DFT results

LiB4Ge [#47], In_{Li}, 1 out of 4 by PBE+D3 => electronic density of states near the Fermi level (within about 0.4 eV) 0.247 states/eV per atom
HfSnS4, sheet by DFT (PBE) => electronic density of states near the Fermi level (within about 0.4 eV) 0.068 states/eV per atom